Relaxed structures from a DFT study of Cu on In's site at the In core of the perfect 60° dislocation in InP (F-43m)

They can include metastable forms and reference structures, such as a clean host or a free molecule. Learned potentials proposed many of the starting structures, and made any amorphous part.

The defect in the dipole's cell (CuIn287P288, charge -1, net moment 1 μB), relaxed in r2SCAN:
576
Lattice="19.6787 -20.5315 -0.9592 23.5939 20.5315 0.4259 0 0 16.707" pbc="T T T"
P 23.936 -3.841 -0.069
In 19.053 -2.97 -0.07
In 26.349 -2.978 -0.062
P 16.712 -3.878 0.038
P 21.712 -7.253 0.123
P 29.086 -7.189 0.13
In 24.119 -6.401 0.087
P 31.558 -3.577 0.075
P 21.506 -17.532 0.215
In 23.964 -16.657 0.206
P 24.133 -14.089 0.225
In 26.58 -13.255 0.228
P 26.64 -10.669 0.189
In 21.775 -9.814 0.201
In 29.075 -9.798 0.211
In 16.907 -6.417 0.208
In 31.511 -6.215 0.18
P 11.416 -0.626 0.236
In 16.765 -16.689 0.288
P 16.938 -14.132 0.348
In 19.333 -13.244 0.269
P 19.376 -10.685 0.265
In 14.62 -9.851 0.405
P 14.551 -7.319 0.413
In 34.159 -2.818 0.412
P 12.243 -10.72 0.546
In 12.06 -3.08 0.455
In 9.826 -6.616 0.648
P 42.127 -0.465 0.578
In 37.277 0.445 0.675
P 7.412 -7.334 0.774
P 9.802 -4.127 0.805
P 34.73 -0.311 0.84
P 37.957 2.948 0.804
In 5.351 -2.933 0.936
In 35.853 7.291 0.907
In 33.478 3.985 1.008
P 33.455 6.513 1.038
P 6.028 -0.445 1.144
In 1.303 0.468 1.105
P 31.157 3.039 1.145
In 31.02 10.679 1.118
In 8.563 0.387 1.164
P 9.208 2.901 1.194
In 28.664 7.354 1.188
P 28.619 9.879 1.215
In 11.793 3.612 1.276
P 11.772 6.26 1.252
P 26.317 6.414 1.309
In 14.187 7.217 1.316
P 14.206 9.833 1.251
P 21.485 9.817 1.341
In 16.642 10.686 1.32
In 23.885 10.694 1.311
P 16.722 13.27 1.321
P 23.948 13.252 1.348
In 26.343 14.152 1.304
P 16.859 2.961 1.44
In 26.477 3.864 1.378
P 19.115 6.396 1.379
In 21.523 7.254 1.371
In 19.169 14.103 1.363
P 19.394 16.663 1.429
P 26.538 16.703 1.398
In 21.849 17.547 1.439
P 14.922 -0.552 1.464
P 24.122 2.963 1.47
In 19.269 3.829 1.47
In 17.265 0.408 1.628
P 22.168 -0.458 1.712
P 29.507 -0.359 1.685
In 24.537 0.427 1.697
P 20.283 -3.845 2.038
In 22.667 -2.984 1.995
P 27.681 -3.792 2.058
In 15.501 -3.001 2.108
In 30.112 -2.85 2.092
P 25.376 -7.238 2.187
In 20.487 -6.397 2.204
In 27.799 -6.366 2.201
In 20.342 -16.658 2.307
P 20.52 -14.099 2.35
In 22.936 -13.229 2.314
P 22.991 -10.663 2.29
P 30.278 -10.716 2.313
In 25.413 -9.811 2.27
P 18.109 -7.275 2.297
P 32.729 -7.149 2.293
P 17.925 -17.568 2.355
In 15.789 -13.247 2.446
In 18.184 -9.824 2.357
In 35.196 -6.357 2.44
In 31.673 0.828 2.447
P 15.803 -10.703 2.481
In 13.362 -6.477 2.515
P 13.221 -3.955 2.522
P 35.384 -3.778 2.48
In 11.05 -9.91 2.649
In 37.9 -2.98 2.562
P 11.016 -7.401 2.718
P 38.548 -0.475 2.669
In 40.992 0.436 2.662
Cu 34.328 0.72 2.813
In 6.285 -6.444 2.88
In 8.772 -3.175 2.922
In 36.859 3.897 2.899
P 6.37 -3.908 3.005
P 36.998 6.432 2.983
P 34.529 2.972 3.07
In 32.263 7.362 3.121
P 2.43 -0.423 3.194
In 4.903 0.464 3.229
In 29.969 4.039 3.177
P 32.223 9.879 3.188
P 9.518 -0.731 3.284
P 5.471 2.995 3.252
In 7.983 3.8 3.278
P 8.102 6.386 3.281
P 29.87 6.553 3.252
In 10.568 7.194 3.328
In 27.448 10.723 3.32
In 13.004 10.76 3.324
In 13.555 0.262 3.427
P 13.137 2.846 3.387
P 27.689 2.986 3.449
P 15.451 6.377 3.421
In 25.123 7.277 3.4
P 17.859 9.821 3.415
P 25.069 9.829 3.393
In 20.282 10.673 3.431
P 27.48 13.263 3.38
In 22.777 14.117 3.445
In 15.555 3.788 3.497
In 22.909 3.84 3.545
P 22.74 6.397 3.461
In 17.875 7.243 3.458
P 20.36 13.239 3.45
P 23.002 16.674 3.521
In 25.423 17.592 3.498
P 20.523 2.973 3.577
In 28.132 0.447 3.698
P 25.783 -0.464 3.807
P 18.549 -0.45 3.759
In 20.927 0.429 3.769
P 23.936 -3.841 4.109
In 19.055 -2.968 4.107
In 26.35 -2.98 4.111
P 16.713 -3.875 4.215
P 31.584 -3.54 4.234
P 21.714 -7.25 4.299
P 29.097 -7.175 4.305
In 24.12 -6.4 4.263
P 21.505 -17.531 4.391
In 23.965 -16.656 4.383
P 24.135 -14.087 4.402
In 26.582 -13.251 4.404
In 19.343 -13.235 4.444
P 19.379 -10.679 4.441
P 26.645 -10.663 4.365
In 21.778 -9.81 4.377
In 29.08 -9.787 4.387
In 16.91 -6.413 4.385
In 31.523 -6.188 4.353
P 11.416 -0.626 4.413
In 16.798 -16.669 4.451
P 16.951 -14.117 4.523
In 34.202 -2.769 4.526
In 14.625 -9.842 4.581
P 14.554 -7.312 4.59
In 12.059 -3.08 4.632
P 12.248 -10.702 4.723
P 35.02 -0.285 4.718
In 9.825 -6.616 4.825
P 42.11 -0.455 4.757
In 37.479 0.464 4.768
P 7.411 -7.335 4.95
P 9.802 -4.127 4.982
P 38.003 2.976 4.956
In 5.352 -2.933 5.113
In 33.471 4.059 5.111
In 35.856 7.313 5.081
P 33.45 6.571 5.193
P 6.031 -0.445 5.322
In 8.565 0.388 5.342
In 1.294 0.468 5.285
P 31.088 3.268 5.299
In 31.019 10.678 5.293
P 9.209 2.902 5.371
P 11.773 6.261 5.429
In 28.674 7.338 5.363
P 14.208 9.837 5.427
P 28.622 9.868 5.394
In 31.597 0.774 5.453
In 11.794 3.613 5.453
In 26.482 3.864 5.517
P 26.321 6.414 5.481
In 14.189 7.22 5.493
In 21.524 7.254 5.545
P 21.486 9.817 5.518
In 16.642 10.692 5.496
In 23.887 10.693 5.488
P 16.72 13.279 5.492
P 23.95 13.251 5.525
In 19.169 14.107 5.541
In 26.344 14.153 5.48
P 14.922 -0.551 5.64
P 16.859 2.961 5.617
P 24.128 2.964 5.641
In 19.269 3.829 5.646
P 19.117 6.396 5.556
P 19.393 16.668 5.608
P 26.539 16.704 5.575
In 21.849 17.554 5.616
P 29.382 -0.387 5.844
In 17.265 0.409 5.804
P 22.184 -0.452 5.889
In 24.559 0.429 5.871
P 20.286 -3.841 6.215
P 27.689 -3.791 6.233
In 22.67 -2.98 6.171
In 15.501 -3 6.285
In 30.126 -2.849 6.252
In 25.414 -9.81 6.446
P 25.378 -7.236 6.362
In 20.491 -6.393 6.381
In 27.801 -6.364 6.375
P 17.927 -17.564 6.531
In 20.346 -16.656 6.486
P 20.521 -14.097 6.527
In 22.938 -13.228 6.491
P 22.992 -10.661 6.466
P 30.279 -10.713 6.488
In 18.189 -9.818 6.534
P 18.112 -7.27 6.474
P 32.73 -7.142 6.466
In 15.799 -13.234 6.622
In 35.194 -6.335 6.604
P 35.372 -3.744 6.639
P 15.809 -10.693 6.658
In 13.362 -6.475 6.692
P 13.221 -3.954 6.699
In 37.894 -2.972 6.737
In 11.048 -9.907 6.827
P 11.016 -7.398 6.896
P 38.539 -0.467 6.873
In 40.992 0.44 6.859
In 34 0.663 6.872
In 6.285 -6.443 7.057
In 8.771 -3.175 7.099
In 36.924 3.913 7.057
P 6.37 -3.907 7.183
P 34.539 3.142 7.2
P 37.01 6.446 7.151
In 32.258 7.363 7.296
P 2.43 -0.424 7.37
In 4.903 0.464 7.405
P 5.471 2.995 7.429
In 29.928 4.033 7.4
P 32.221 9.881 7.366
P 9.517 -0.73 7.462
In 7.984 3.8 7.455
P 8.103 6.387 7.457
P 29.867 6.553 7.451
In 10.569 7.197 7.504
In 27.448 10.725 7.492
In 13.005 10.765 7.498
In 13.555 0.262 7.604
P 13.138 2.847 7.564
P 27.647 3.017 7.636
P 15.453 6.377 7.598
P 22.74 6.398 7.637
In 17.876 7.244 7.635
In 25.124 7.274 7.573
P 17.86 9.823 7.589
P 25.071 9.828 7.569
In 20.284 10.674 7.607
P 20.361 13.24 7.626
P 27.48 13.265 7.556
In 22.778 14.117 7.621
In 15.557 3.789 7.674
In 22.911 3.842 7.716
P 23.002 16.675 7.696
In 25.424 17.59 7.676
P 20.525 2.974 7.751
P 18.55 -0.45 7.934
In 20.927 0.429 7.94
In 28.151 0.516 7.884
P 25.81 -0.449 7.99
P 23.943 -3.835 8.284
In 19.055 -2.968 8.283
In 26.356 -2.971 8.282
In 24.123 -6.396 8.438
P 16.713 -3.874 8.392
P 31.569 -3.558 8.418
P 26.643 -10.665 8.542
P 21.716 -7.248 8.476
P 29.091 -7.182 8.482
In 31.516 -6.206 8.531
P 21.508 -17.53 8.569
In 16.793 -16.679 8.628
In 23.966 -16.655 8.56
P 24.135 -14.087 8.579
In 26.582 -13.252 8.581
In 19.341 -13.238 8.62
P 19.38 -10.68 8.618
In 21.779 -9.809 8.553
In 29.078 -9.794 8.564
In 16.909 -6.413 8.562
P 11.416 -0.624 8.591
P 16.947 -14.123 8.699
In 34.186 -2.862 8.741
In 14.624 -9.843 8.757
P 14.553 -7.313 8.767
In 12.06 -3.078 8.809
P 12.247 -10.709 8.898
P 42.122 -0.46 8.939
In 9.826 -6.614 9.002
P 34.911 -0.369 9
In 37.405 0.447 8.956
P 7.412 -7.333 9.128
P 37.988 2.959 9.133
P 9.802 -4.125 9.159
In 5.351 -2.935 9.292
In 33.458 4.061 9.308
In 35.858 7.305 9.253
P 33.444 6.571 9.372
P 6.024 -0.446 9.502
In 8.56 0.387 9.519
In 1.301 0.469 9.463
P 9.207 2.901 9.549
P 31.094 3.212 9.482
In 28.662 7.362 9.542
In 31.02 10.681 9.471
In 11.793 3.613 9.63
P 11.773 6.261 9.605
P 14.207 9.838 9.601
P 28.619 9.886 9.573
In 26.455 3.875 9.719
P 19.119 6.398 9.733
P 26.316 6.423 9.664
In 14.188 7.22 9.668
In 21.527 7.254 9.724
P 21.487 9.818 9.696
In 16.641 10.696 9.666
In 23.889 10.692 9.665
P 16.716 13.285 9.658
P 23.949 13.252 9.703
In 19.167 14.107 9.715
In 26.345 14.149 9.66
P 14.925 -0.55 9.817
P 16.863 2.962 9.794
P 24.111 2.962 9.822
In 19.273 3.83 9.823
P 19.39 16.669 9.781
P 26.537 16.701 9.755
In 21.849 17.551 9.792
P 29.323 -0.417 10.047
In 17.269 0.409 9.981
In 24.546 0.428 10.037
P 22.174 -0.456 10.063
In 22.669 -2.983 10.347
P 20.286 -3.843 10.391
P 27.683 -3.796 10.41
In 31.403 0.88 10.398
P 25.376 -7.238 10.54
In 15.502 -3 10.462
In 30.127 -2.885 10.452
P 22.991 -10.663 10.643
In 25.413 -9.812 10.623
P 18.112 -7.271 10.65
P 32.727 -7.153 10.644
In 20.49 -6.394 10.557
In 27.799 -6.372 10.553
P 17.924 -17.568 10.708
In 20.343 -16.658 10.662
P 20.519 -14.099 10.703
In 22.936 -13.229 10.668
P 30.276 -10.719 10.665
In 18.189 -9.819 10.71
In 15.802 -13.233 10.799
P 15.808 -10.693 10.834
In 35.198 -6.372 10.793
P 35.381 -3.795 10.835
In 13.363 -6.475 10.869
P 13.222 -3.954 10.875
In 37.896 -2.983 10.916
In 11.051 -9.908 11.003
P 38.528 -0.472 11.035
In 40.984 0.437 11.027
P 11.017 -7.4 11.072
In 6.287 -6.449 11.238
In 34.026 0.685 11.191
In 36.945 3.92 11.239
In 8.772 -3.176 11.277
P 37.011 6.449 11.328
P 6.371 -3.912 11.36
P 34.555 3.163 11.384
In 32.262 7.37 11.479
P 32.222 9.885 11.546
P 9.518 -0.732 11.637
P 2.419 -0.422 11.556
In 4.895 0.464 11.586
P 5.467 2.994 11.608
In 7.981 3.799 11.633
In 29.915 4.072 11.57
P 8.101 6.385 11.635
P 29.864 6.578 11.625
P 13.138 2.846 11.74
In 10.567 7.192 11.681
P 25.071 9.829 11.75
In 27.451 10.719 11.682
In 13.003 10.756 11.676
P 27.482 13.26 11.737
In 13.556 0.261 11.779
P 27.649 3.013 11.815
In 15.557 3.789 11.849
P 15.452 6.377 11.773
P 22.742 6.397 11.817
In 17.874 7.248 11.809
In 25.125 7.277 11.76
P 17.856 9.828 11.764
In 20.28 10.677 11.783
P 20.355 13.244 11.804
In 22.774 14.119 11.798
P 20.525 2.973 11.932
In 22.91 3.84 11.905
P 22.996 16.678 11.877
In 25.418 17.593 11.852
P 18.552 -0.45 12.112
In 20.931 0.429 12.122
In 28.075 0.496 12.099
P 25.756 -0.471 12.172
P 23.935 -3.843 12.462
In 19.055 -2.968 12.46
In 26.349 -2.986 12.464
In 24.118 -6.403 12.616
P 16.713 -3.876 12.568
P 31.575 -3.566 12.606
P 21.496 -17.533 12.75
In 23.957 -16.658 12.738
P 26.641 -10.668 12.719
In 21.777 -9.813 12.731
In 29.077 -9.798 12.741
P 21.712 -7.252 12.652
P 29.089 -7.186 12.66
In 16.909 -6.414 12.739
In 31.517 -6.217 12.711
In 16.798 -16.68 12.809
P 24.131 -14.09 12.757
In 26.578 -13.255 12.758
In 19.34 -13.239 12.798
P 19.378 -10.682 12.795
P 11.416 -0.626 12.766
P 16.947 -14.125 12.876
In 14.623 -9.846 12.935
P 14.553 -7.315 12.943
In 34.202 -2.89 12.928
In 12.059 -3.081 12.986
P 12.246 -10.712 13.075
P 42.081 -0.449 13.133
In 9.826 -6.618 13.18
P 35.003 -0.422 13.22
In 37.459 0.435 13.151
P 7.413 -7.342 13.308
P 9.802 -4.129 13.336
P 37.999 2.956 13.313
In 35.857 7.301 13.434
In 5.352 -2.934 13.466
In 33.446 4.059 13.497
In 1.274 0.468 13.647
P 31.082 3.205 13.639
P 33.443 6.567 13.554
P 6.03 -0.446 13.674
In 8.564 0.387 13.694
P 9.208 2.901 13.724
In 28.676 7.334 13.747
In 31.023 10.669 13.657
In 11.794 3.612 13.806
P 11.773 6.259 13.782
P 26.32 6.417 13.847
In 14.188 7.217 13.845
P 14.207 9.833 13.779
P 28.624 9.864 13.76
In 23.884 10.693 13.842
In 26.342 14.154 13.833
In 26.477 3.87 13.915
P 19.115 6.397 13.907
In 21.522 7.254 13.9
P 21.484 9.817 13.87
In 16.641 10.69 13.85
P 16.715 13.276 13.853
P 23.948 13.251 13.877
In 19.163 14.11 13.897
P 26.538 16.703 13.927
P 14.922 -0.553 13.993
P 16.859 2.96 13.97
P 24.125 2.963 14.006
In 19.268 3.83 14
P 19.382 16.674 13.97
In 21.841 17.556 13.973
P 22.177 -0.454 14.249
P 29.308 -0.427 14.221
In 17.265 0.408 14.157
In 24.55 0.429 14.244
In 22.668 -2.983 14.525
In 31.423 0.839 14.477
P 20.284 -3.844 14.568
P 27.676 -3.802 14.589
In 15.5 -3.003 14.639
In 30.119 -2.891 14.634
P 25.372 -7.243 14.717
In 20.489 -6.395 14.735
In 27.795 -6.377 14.732
In 20.331 -16.662 14.845
In 22.932 -13.232 14.846
P 22.988 -10.666 14.821
P 30.276 -10.72 14.843
In 25.41 -9.816 14.801
P 18.111 -7.273 14.827
P 32.727 -7.158 14.825
P 17.908 -17.571 14.898
P 20.514 -14.102 14.882
In 18.187 -9.821 14.888
In 15.799 -13.237 14.976
P 15.807 -10.696 15.011
In 13.361 -6.48 15.046
In 35.193 -6.363 14.984
P 35.365 -3.783 15.048
P 13.22 -3.957 15.052
In 37.879 -2.973 15.104
In 11.049 -9.916 15.181
P 11.015 -7.406 15.25
In 40.941 0.435 15.238
P 38.468 -0.457 15.288
In 34.013 0.665 15.343
In 6.285 -6.444 15.411
In 36.941 3.911 15.42
P 6.37 -3.908 15.536
In 8.772 -3.175 15.453
P 37.01 6.442 15.506
P 34.556 3.144 15.558
P 2.43 -0.425 15.72
In 32.27 7.34 15.677
P 32.225 9.861 15.73
P 9.519 -0.731 15.814
In 4.902 0.464 15.756
P 5.469 2.994 15.782
In 7.982 3.798 15.808
In 29.973 3.99 15.807
P 8.101 6.384 15.811
P 29.883 6.514 15.82
In 27.444 10.729 15.849
P 13.137 2.845 15.917
In 10.567 7.192 15.858
In 25.119 7.276 15.936
P 17.858 9.82 15.944
P 25.067 9.829 15.924
In 13.003 10.753 15.853
P 27.479 13.267 15.909
In 13.555 0.261 15.957
P 27.674 2.994 16.005
In 15.555 3.787 16.027
P 15.451 6.376 15.951
P 22.736 6.398 15.991
In 17.874 7.242 15.988
In 20.281 10.673 15.96
P 20.359 13.239 15.978
In 22.777 14.117 15.973
P 23.001 16.674 16.048
In 25.422 17.59 16.028
P 20.522 2.973 16.107
In 22.908 3.841 16.079
P 18.545 -0.452 16.288
In 20.92 0.428 16.298
In 28.148 0.481 16.331
P 25.8 -0.457 16.363
